| Crystal | System | Functional | Remark | NQCC C_Q for ¹⁷O [MHz] | η (EFG) |
|---|---|---|---|---|---|
| amorphous InGaZnO$_{4}$ with a low mass density of 5.24 g cm⁻³ | O atom (bonded to 1 In, 1 Ga and 1 Zn; 3.52 Å from the defect) at an O vacancy (charge +2; the missing O was bonded to 1 In, 1 Ga and 1 Zn; nearest metals In at 2.2 Å, Zn at 2.7 Å, Ga at 2.8 Å, Zn at 3.0 Å and Zn at 3.2 Å) | DFT-r2SCAN | such values missed their lab check; a learned potential made the glass | -4.51 | 0.50 |